DFT results

β-CrO(OH) [Pmn2_1] was studied in r2SCAN+U, for one domain at 0 K, where its magnitude of the longitudinal piezoelectric coefficient d33 along c equals 1.1 pC/N.
Ti4VC5 [I4/m] was studied in r2SCAN, where its r2SCAN electron-phonon resistivity at room temperature in the lowest-resistivity direction equals 24.53 micro-ohm cm, its ρ_max/ρ_min over crystal directions in r2SCAN equals 1.18, its electrical resistivity due to phonon scattering at 77 K, calculated with Ziman's formula and the r2SCAN functional equals 1.68 micro-ohm cm, its relative temperature coefficient of the electron-phonon resistivity, d(ln ρ)/dT, at room temperature equals 0.481 % per K, its r2SCAN Drude scattering time τ at room temperature equals 10.5 fs and its ħω_p (r²SCAN) equals 4.25 eV.
Within strained cells' stresses (r2SCAN+rVV10), AgZn2AlTe4 [I-42m] is found to have a longitudinal (P-wave) modulus fed into AMSET of 79 GPa.
Within Boltzmann equation in r2SCAN, BaSr3Cu2O6 [Pmm2] (temperature: 300) (remark: without scattering by spins) is found to have an average κL at room temperature (BTE, r2SCAN) of 5.08 W/mK, a lattice thermal conductivity along the least conductive direction at room temperature (r2SCAN) of 3.93 W/mK and a r2SCAN anisotropy ratio (max/min) of the lattice thermal conductivity κL at room temperature of 1.6.
Within r2SCAN+rVV10, Y2CTe [R-3m] is found to have an E_f of -1.11 eV per atom.
The (110) surface of HgGaAlSiAs4 [I-4] was studied in r2SCAN, where its E_surf equals 0.65 J m⁻².
CrVO2(OH)2 [Pmn2_1] was studied in Boltzmann equation in r2SCAN+rVV10 (remark: without scattering by spins), where its ratio of κL in the most conductive direction to that in the least conductive at room temperature (Boltzmann transport, r²SCAN) equals 1.73, its vdW-corrected r2SCAN phonon thermal conductivity κph in the direction of poorest heat conduction at room temperature equals 11.64 W/mK and its average κL at room temperature (BTE, r2SCAN) equals 15.30 W/mK.
Within r2SCAN+rVV10, MnSb2S4 [R-3m] (remark: without LO-TO splitting) is found to have an ω_max(Γ) of 300 cm⁻¹.